Calculated properties

compound; system; theory; remark; result
Ga₂O₃ in the amorphous state; O atom (bonded to 3 Ga at 1.82 to 1.86 Å), no defects, quench #3; r2SCAN with semicore states; "such values missed their lab check; a learned potential made the glass"; NQCC C_Q for ¹⁷O 4.93 MHz
a-InGaZnO₄ (cooling rate 3 K/ps); "O atom (bonded to 1 In, 1 Ga and 2 Zn; 3.49 Å from the defect) at interstitial H (charge -1; as H on metal; nearest metals In at 1.7 Å, Zn at 2.5 Å, Ga at 2.7 Å, Ga at 2.7 Å and Ga at 3.6 Å)"; LAK on r2SCAN geometries; "such values missed their lab check; a learned potential made the glass; usually not the lowest form at this charge; includes a lasting rearrangement of the glass"; NQCC C_Q for ¹⁷O 3.31 MHz
amorphous In-Ga-Zn oxide (In:Ga:Zn = 1:1:2); O atom (bonded to 2 In, 1 Ga and 1 Zn at 1.82 to 2.27 Å), defect-free, quenched sample 2; HSE06 on r2SCAN geometries; "such values missed their lab check; a learned potential made the glass"; NQCC C_Q for ¹⁷O -3.14 MHz
amorphous oxide with a metal composition of In:Ga:Zn = 4:2:3; "O atom (bonded to 3 In and 1 Ga; 2.79 Å from the defect) at an O vacancy (charge +2; the missing O was bonded to 3 In and 1 Ga; nearest metals In at 2.0 Å, In at 2.4 Å, In at 2.7 Å, Ga at 2.9 Å and In at 3.2 Å)"; r2SCAN meta-GGA; "such values missed their lab check; a learned potential made the glass"; "NQCC C_Q for ¹⁷O -2.67 MHz; EFG asymmetry parameter η 0.49"
amorphous In-Ga-Zn oxide (In:Ga:Zn = 1:3:2); "O atom (bonded to 1 Ga and 3 Zn; to 4 Zn without the defect; 3.45 Å from the defect) at interstitial H (charge +1; as a hydroxyl; nearest metals Ga at 2.5 Å, Zn at 2.7 Å, In at 2.8 Å, Ga at 3.4 Å and Ga at 3.4 Å)"; HSE06 on r2SCAN geometries; "such values missed their lab check; a learned potential made the glass"; NQCC C_Q for ¹⁷O 5.26 MHz
amorphous ternary oxide containing indium and zinc in a mole ratio of 5 to 1; O atom (bonded to 3 In at 2.07 to 2.15 Å), no defects, quench #2; r2SCAN with semicore states; "such values missed their lab check; a learned potential made the glass"; NQCC C_Q for ¹⁷O 1.96 MHz
amorphous oxide with a metal composition of In:Ga:Zn = 2:1:2; "O atom (bonded to 2 In, 1 Ga and 1 Zn; to 1 In, 1 Ga and 2 Zn without the defect; 3.28 Å from the defect) at interstitial H (charge -1; as a hydroxyl; nearest metals Ga at 2.4 Å, Zn at 2.4 Å, Zn at 2.6 Å, Zn at 2.7 Å and Zn at 2.9 Å)"; LAK on r2SCAN geometries; "such values missed their lab check; a learned potential made the glass; metals trap two of the electrons, and in HSE06 such forms are almost never as stable as charge +1; includes a lasting rearrangement of the glass"; NQCC C_Q for ¹⁷O 3.27 MHz
amorphous ternary oxide containing indium and zinc in a mole ratio of 1 to 2; "O atom (bonded to 3 Zn; to 1 In and 3 Zn without the defect; 2.94 Å from the defect) at an O vacancy holding one H (charge +1; as H on metal; the missing O was bonded to 1 In and 2 Zn; nearest metals Zn at 1.9 Å, In at 2.0 Å, Zn at 2.0 Å, In at 3.2 Å and Zn at 3.3 Å)"; HSE06 on r2SCAN geometries; "such values missed their lab check; a learned potential made the glass"; NQCC C_Q for ¹⁷O 3.55 MHz
amorphous ternary oxide containing gallium and zinc in a mole ratio of 5 to 1; "O atom (bonded to 3 Ga; 3.94 Å from the defect) at an O vacancy holding one H (charge +1; as H on metal; the missing O was bonded to 3 Ga; nearest metals Ga at 1.7 Å, Ga at 1.8 Å, Ga at 2.2 Å, Ga at 3.5 Å and Ga at 3.5 Å)"; r2SCAN meta-GGA; "such values missed their lab check; a learned potential made the glass"; "NQCC C_Q for ¹⁷O 4.88 MHz; EFG asymmetry parameter η 0.33"
amorphous oxide with a metal composition of In:Ga:Zn = 5:1:6; "O atom (bonded to 2 In and 2 Zn; 2.93 Å from the defect) at an O vacancy holding one H (charge +1; as H on metal; the missing O was bonded to 1 In and 3 Zn; nearest metals Zn at 1.8 Å, In at 2.1 Å, Zn at 2.4 Å, Zn at 2.4 Å and In at 3.6 Å)"; r2SCAN meta-GGA; "such values missed their lab check; a learned potential made the glass"; "NQCC C_Q for ¹⁷O 1.24 MHz; EFG asymmetry parameter η 0.44"
amorphous In-Ga-Zn oxide (In:Ga:Zn = 1:1:4); O atom (bonded to 1 In and 3 Zn at 1.96 to 2.11 Å) (the lower in coupling of 2 such), defect-free, quenched sample 4; LAK on r2SCAN geometries; "such values missed their lab check; a learned potential made the glass; the sign means little, as η is near 1"; NQCC C_Q for ¹⁷O -2.10 MHz
amorphous In-Ga-Zn oxide (In:Ga:Zn = 4:1:1); "O atom (bonded to 3 In and 1 Ga; 3.86 Å from the defect) at an O vacancy holding one H (charge +1; as H on metal; the missing O was bonded to 4 In; nearest metals In at 2.0 Å, In at 2.3 Å, In at 2.6 Å, In at 2.6 Å and In at 3.5 Å)"; LAK on r2SCAN geometries; "such values missed their lab check; a learned potential made the glass"; NQCC C_Q for ¹⁷O -1.85 MHz
amorphous oxide with a metal composition of In:Ga:Zn = 3:1:1; "O atom (bonded to 4 In; 3.38 Å from the defect) at interstitial H (charge -1; as H on metal; nearest metals In at 1.8 Å, Ga at 1.8 Å, In at 3.1 Å, Ga at 3.1 Å and In at 3.4 Å)"; LAK on r2SCAN geometries; "such values missed their lab check; a learned potential made the glass; usually not the lowest form at this charge"; NQCC C_Q for ¹⁷O -2.30 MHz
amorphous In-Ga-Zn oxide (In:Ga:Zn = 10:1:1); "O atom (bonded to 4 In; 3.27 Å from the defect) at interstitial H (charge -1; as a hydroxyl; nearest metals In at 2.6 Å, In at 2.6 Å, In at 2.6 Å, In at 2.7 Å and In at 3.4 Å)"; r2SCAN meta-GGA; "such values missed their lab check; a learned potential made the glass; it may ionize in a larger cell; metals trap two of the electrons, and in HSE06 such forms are almost never as stable as charge +1; the sign means little, as η is near 1"; "NQCC C_Q for ¹⁷O 2.47 MHz; EFG asymmetry parameter η 0.90"
amorphous In2O3; O atom (bonded to 4 In at 2.03 to 2.21 Å), defect-free, quenched sample 1; r2SCAN with semicore states; "such values missed their lab check; a learned potential made the glass"; NQCC C_Q for ¹⁷O -2.51 MHz
amorphous oxide with a metal composition of In:Ga:Zn = 2:2:1; O atom (bonded to 2 In and 2 Ga at 1.88 to 2.54 Å), no defects, quench #8; LAK on r2SCAN geometries; "such values missed their lab check; a learned potential made the glass"; NQCC C_Q for ¹⁷O 4.02 MHz